Calculated properties

According to AM05, CsAgSnCl6 in P312, trigonal has a calculated energy gap of 1.90 eV.
According to HSE, PtNiCuAl3 in P4mm, tetragonal has a volume of 13.1 Å³ per atom.
At the r²SCAN-L level, YNi2In in R-3m, rhombohedral shows an electronic DOS in a window of about ±0.2 eV centered on the Fermi energy of 0.628 states/eV per atom and a mean Fermi velocity ⟨vF⟩ of 4.853 10⁵ m/s.
At the LDA level, LaAs2O4I in P4/mmm, tetragonal shows a volume of 15.7 Å³ per atom.